First-principles data

Within SevenNet-0 (machine-learned potential), In2GaAlAs4 (P3m1) is found to have a formation energy from the elements of -0.31 eV atom⁻¹.
A 2D form of Ge2Al2S5 was studied in DFT (PBEsol), where its formation energy from the elements equals -0.69 eV atom⁻¹.
Within DFT-LDA, monoclinic PdNi3Si4 (Pm) (remark: doubtful: it includes the strain energy of another functional's geometry) is found to have a formation energy from the elements of -0.58 eV atom⁻¹.
Within DFT (PBEsol), Cr3PbP (P-421m) (remark: doubtful) is found to have a formation energy from the elements of 0.29 eV atom⁻¹.
rhombohedral AuGaNBr (R3m) was studied in PET-OMAD-S (machine-learned potential), where its formation energy from the elements equals 0.17 eV atom⁻¹.
tetragonal BaPbTiSnO6 (P4_2/mmc) was studied in DFT (PBEsol), where its formation energy from the elements equals -2.42 eV atom⁻¹.
Ca2RuO4 (Cmce) was studied in DFT (PBE) (remark: doubtful: it includes the strain energy of another functional's geometry), where its formation energy from the elements equals -2.08 eV atom⁻¹.
monoclinic NbWSi4 (C2/m) was studied in DFT (r2SCAN) (remark: doubtful: it includes the strain energy of another functional's geometry), where its formation energy from the elements equals -0.37 eV atom⁻¹.